Task: estimate the DFT-PBE result for InAl2P2Sb (space group P3m1, trigonal).
Answer: bulk elastic modulus 61 GPa

Task: estimate the SevenNet-0 (machine-learned potential) result for ordered Ga0.5Al0.5Sb (space group R3m, rhombohedral).
Answer: bulk elastic modulus 45 GPa

Q: What does PET-OMat-S (machine-learned potential) give for Mg3SbH3 (space group Pm-3m, cubic)?
A: The bulk elastic modulus is 41 GPa.

Task: estimate the DFT-PBE result for CaCdPF (space group P4/nmm, tetragonal).
Answer: bulk elastic modulus 56 GPa

Task: estimate the DFT-PBEsol result for α-moly disilicide.
Answer: bulk elastic modulus 220 GPa
Measurements on MoSi2 (I4/mmm) find a bulk modulus of 210 GPa.

Task: estimate the PET-OMat-S (machine-learned potential) result for Co10NiIr (space group P3m1, trigonal).
Answer: bulk elastic modulus 173 GPa

Q: What does DFT-PBE give for Ti3PtS8 (space group R-3m, rhombohedral)?
A: The bulk elastic modulus is 43 GPa.

Task: estimate the DFT-PBE result for hafnium(IV) carbide (space group P6_3/mmc, hexagonal) (NiAs-type starting geometry).
Answer: bulk elastic modulus 214 GPa
When HfC (Fm-3m) is measured, the bulk modulus is 241 GPa (298 K).